Formula, Symmetry, Case, Functional, Remark, Result
ordered In₀.₅Al₀.₂₅Ga₀.₂₅P, Cm, -, r2SCAN meta-GGA, -, smallest interatomic separation 2.357 Å
NaSb, P2₁/c, "(001) facet, 5.5 Å film", SevenNet-0 (machine-learned potential), -, specific surface energy 0.14 J m-2
AsSbSe2Te, R3m, "sheet, 1 layer", DFT-LDA, doubtful, IP 5.50 eV
ordered Hf₀.₁₂₅Zr₀.₁₂₅Ti₀.₇₅O₂, Pmmm, -, DFT (PBEsol), -, reciprocal of the direction-averaged inverse hole effective mass 2.345 m_0